Simulation summary

Calculations on the reaction Co(Me-amd)2(g) + 5/7 Si2H6(g) → Co(s) + 10/7 [CH3][N]1[SiH]2[N]([CH3])[C]12[CH3](g) + 8/7 CH2NH(g) + 8/7 CH4(g) (Me-amd: N,N'-dimethylacetamidinate) with rev-vdW-DF2 (remark: this method missed its lab check, putting depositions too far uphill) yield an electronic reaction energy of -0.30 eV, a reaction free energy with each gas at 1 bar (200 °C) of -1.62 eV, a reaction free energy with each gas at 1 bar (300 °C) of -1.90 eV and a reaction free energy with each gas at 1 bar (400 °C) of -2.18 eV.
With HSE06 (partly with r²SCAN force constants) + T-matrix and Boltzmann transport, we obtain for interstitial Na in MgO (Fm-3m) (charge +1, no free-carrier scattering, 1e20 defects/cm³) (remark: the same calculation in r2SCAN missed its lab check on dopants that give free carriers; the defect's scattering is probably a little low) a mean phonon-defect scattering rate (2 THz) of 1300 ns⁻¹, a mean phonon-defect scattering rate (3 THz) of 420 ns⁻¹, a mean phonon-defect scattering rate (4 THz) of 320 ns⁻¹, a mean phonon-defect scattering rate (6 THz) of 320 ns⁻¹, a mean phonon-defect scattering rate (8 THz) of 180 ns⁻¹ and a mean phonon-defect scattering rate (12 THz) of 290 ns⁻¹.
Calculations on the Al_In–N_O center in bixbyite In2O3 (defect charge +2, C1 point symmetry) with PBEsol at r²SCAN's lattice yield a bond length N-O (at the defect) of 1.362 Å and a mean distance from Al to 2 O neighbours (for the defect's Al) of 1.868 Å.
Calculations on an added Si atom (bonded to 4 O at 1.63 to 1.67 Å; 2.9 Å into the monoclinic HfO2(001) from the electrode's outer plane) at Si on Hf's site (2.9 Å into the monoclinic HfO2(001) from the electrode's outer plane) in a stack of Ti3AlC(001)/m-HfO2(001)/Ti3AlC(001) stack with LAK ΔSCF on r²SCAN geometries (remark: atoms' shifts narrowly missed their lab check; one small model of the interface; the stack's own moments are left out; the oxide's binding energies are probably too high) yield a core-level Si 2p binding energy (from the Fermi level, calibrated to one measured line) of 103.81 eV.
With r²SCAN+rVV10//rev-vdW-DF2, we obtain for Si2H6 adsorbed on Si-terminated CoSi2(111) with 3.4 EtCp groups per nm² adsorbed beforehand (surface cell area 1.49 nm²) (remark: the same calculation in rev-vdW-DF2 missed its lab check on clean surfaces; the layer has a lower arrangement that the search missed; the clean surface's cell may differ in width) a change in adsorption energy from the clean surface (positive if weaker) of -0.03 eV.
With transition-state theory with Eckart tunneling on r²SCAN-D4//ωB97X-D3(BJ), we obtain for the gas-phase addition MoO2(acac)2 + Si2H6 → MoO(SiH3O)(SiH3)(acac)2 (acac: acetylacetonate) (remark: not checked against measurements; a lower saddle may exist; may be far slower at low pressure) a log10 of the rate constant in cm³ molecule⁻¹ s⁻¹ (100 °C, high-pressure limit) of -37.2, a log10 of the rate constant in cm³ molecule⁻¹ s⁻¹ (200 °C, high-pressure limit) of -32.7, a log10 of the rate constant in cm³ molecule⁻¹ s⁻¹ (300 °C, high-pressure limit) of -29.8 and a log10 of the rate constant in cm³ molecule⁻¹ s⁻¹ (400 °C, high-pressure limit) of -27.7.
Calculations on the reaction Hf* + 4 F* + 2 H2O(g) → Hf vacancy + HfF2(OH)2(g) + 2 HF(g) at a top Hf atom (originally bonded to 6 F) on HfF4(100) slab (1.52 nm² surface cell) with r²SCAN+rVV10 (remark: this method missed its lab check on which materials etch) yield an overall reaction energy per atom removed of 4.68 eV.
With HSE06, we obtain for the Au_Si–Si_i center in Si (total magnetic moment 1 μB for q = 0 and 0 μB for q = -1, metastable configuration at q = -1) (remark: it has rearranged away from the named sites; one charge is never the lowest (negative U); such energies were too low in their lab check) a vertical emission energy if radiative (hole capture at charge -1) of 1.13 eV.